r2SCAN with HSE06 band edges run on K-phase YSiO₂N [C2/c, #15], C_O, site 8f at 0.16 0.48 0.7 (remark: By its imaginary polar vibration the perfect crystal would distort at 0 K, and these numbers are for the undistorted form) finished: free-to-bound emission linewidth at room temperature (hole capture in charge state -2) = 0.69 eV
r²SCAN run on CaCu4In [F-43m], (110) surface, ending in half a plane of Cu over CaCu2In finished: outward relaxation of surface Cu atoms relative to the slab center = -0.31 angstrom
r2SCAN with HSE06 band edges run on RbDyO₂ [R3̄m, #166], Mn_Dy finished: emission FWHM at room temperature for electron capture in charge state +1 = 0.79 eV
r2SCAN with HSE06 band edges run on Sr2CaO3 [P-3m1], interstitial O finished: number of unpaired electrons in the +1 charge state = 1, number of unpaired electrons in the 0 charge state = 0.00, number of unpaired electrons in the -2 charge state = 0.00
r2SCAN with HSE06 band edges run on ZnInGaO₄ (IGZO) [R3m, #160], Co_Ga finished: emission FWHM at room temperature for electron capture in charge state +1 = 0.63 eV
r2SCAN+rVV10 with HSE06 band edges run on Cu₂HgSnTe₂Se₂ [C2, #5], V_Cu, in the growth that favours it most finished: formation energy with the Fermi level at midgap = 0.28 eV
r2SCAN+rVV10 run on Cd₂TeS(1 0 2) surface [I4̄2d, #122], Cd termination above Cd₂Te₂S₂ finished: outward relaxation of surface Cd atoms relative to the slab center = -0.57 angstrom
r2SCAN+rVV10 with HSE06 band edges run on CdZnTe₂ [P3m1, #156], V_Te, site 1b at 1/3 2/3 0.85 (remark: further charges may be stable) finished: transition level (2+/0) above E_v = 0.21 eV, transition level (2+/0) below E_c = 1.48 eV, transition level (0/2-) above E_v = 1.57 eV, transition level (0/2-) below E_c = 0.12 eV
r2SCAN+U run on La₂NiO₄(1 1 0) surface [Cmce, #64], a half layer of Ni termination above La finished: outward relaxation of surface Ni atoms relative to the slab center = -0.27 angstrom
r²SCAN run on AgPdGaO₄(1 1 0) surface [Imma, #74], a half layer of Ag termination above 2 O finished: outward relaxation of surface Ag atoms relative to the slab center = -0.46 angstrom
r2SCAN with HSE06 band edges run on skutterudite Rh₂Ge₃Se₃, Sb_Se, site 18f at 0.02 0.19 0.33, in the growth that favours it most finished: E_form at the VBM (q = 0) = 0.64 eV, E_form at the VBM (q = -1) = 0.64 eV
r2SCAN+rVV10 run on Rb₂HfSb₂O₆ [C2/m, #12] finished: minimum antimony–oxygen bond distance d_min = 1.94 angstrom, minimum hafnium–oxygen bond distance d_min = 2.08 angstrom, minimum rubidium–oxygen bond distance d_min = 2.95 angstrom
r2SCAN+rVV10 with HSE06 band edges run on Sr₂ZnP₂ [Cmc2₁, #36], Zn_P, site 4a at 0 0.17 0.72 (remark: further charges may be stable) finished: transition level (3+/+) above E_v = 0.26 eV, transition level (3+/+) below E_c = 1.29 eV, donor level (+/0) above E_v = 0.63 eV, donor level (+/0) below E_c = 0.91 eV, acceptor level (0/-) above E_v = 0.95 eV, acceptor level (0/-) below E_c = 0.60 eV
r2SCAN+rVV10 with HSE06 band edges run on In₂AlAs₃ [I4̄m2, #119], As_Al finished: emission FWHM at room temperature for electron capture in charge state +1 = 0.24 eV
r²SCAN run on Mg₁₅Si(0001) surface [P6̄m2, #187], Mg₃Si termination above 3 Mg and, on the other side, 3 Mg termination above Mg finished: mean surface energy γ = 0.58 J/m2, tensile surface stress averaged over both faces and all in-plane directions = 1.2 N/m
r²SCAN run on Ta₅Si(0 0 1) surface [Cmmm, #65], 3 Ta termination above Ta₂Si finished: vacuum work function = 4.53 eV
r2SCAN with HSE06 band edges run on BeSnAsP [I2₁2₁2₁, #24], O_As, in the growth that favours it most finished: E_form at the VBM (q = +1) = 3.51 eV, E_form at the VBM (q = 0) = 3.68 eV, E_form at the VBM (q = -1) = 3.91 eV, E_form at the VBM (q = -2) = 5.12 eV, E_form at the VBM (q = -3) = 6.70 eV
r2SCAN with HSE06 band edges run on Mg₂CdO₃ [P3̄m1, #164], Mg_Cd, in the growth that favours it most finished: formation energy with the Fermi level at midgap = 0.09 eV
r²SCAN run on hexagonal tungsten monocarbide, dilute Mn solute (remark: it replaces W; with a chemical potential of -0.35 eV for the replaced atom) finished: impurity solution energy relative to its pure element = 1.26 eV
r2SCAN with HSE06 band edges run on cooperite (platinous sulfide), Pr_Pt, in the growth that favours it most (remark: further charges may be stable) finished: formation energy with the Fermi level at midgap = 1.50 eV
DD-RSH-CAM run on ferroelectric lithium metaniobate [R3c, #161], Sn_Nb (remark: further charges may be stable) finished: transition level (3+/0) above E_v = 1.91 eV, transition level (3+/0) below E_c = 4.30 eV, acceptor level (0/-) above E_v = 2.04 eV, acceptor level (0/-) below E_c = 4.17 eV
DD-RSH-CAM run on scheelite lutetium orthoniobate, V_O (remark: further charges may be stable) finished: double donor level (2+/+) above E_v = 3.90 eV, double donor level (2+/+) below E_c = 2.56 eV, donor level (+/0) above E_v = 4.81 eV, donor level (+/0) below E_c = 1.65 eV
r²SCAN run on PtSi₃P₂(2 0 3̄) surface [P1, #1], PtSi₁.₅P (out of PtSi₂P) termination above SiP, from the bulk band edges finished: ionization energy = 5.25 eV
r²SCAN run on molybdenite (moly disulfide) [P6₃/mmc, #194], C_S finished: acceptor level (0/-) above E_v = 0.38 eV, double acceptor level (-/2-) above E_v = 1.06 eV